Calculated properties

O vacancy near where Al<sub>2</sub>O<sub>3</sub> meets the cation-terminated (001) face of In<sub>0.5</sub>Ga<sub>0.5</sub>As, 3.3 Å into the amorphous Al2O3 from interface 2, the lower cation-terminated (001) face of In0.5Ga0.5As against Al2O3, at a site bonded to 3 Al by HSE06 (remark: one site in one model; a metastable level; this method missed its lab check) => transition level above valence band of In0.5Ga0.5As (+1/0) 0.37 eV, transition level below conduction band of In0.5Ga0.5As (+1/0) 0.15 eV, transition level above valence band of amorphous Al2O3 (+1/0) 2.45 eV, transition level below conduction band of amorphous Al2O3 (+1/0) 2.99 eV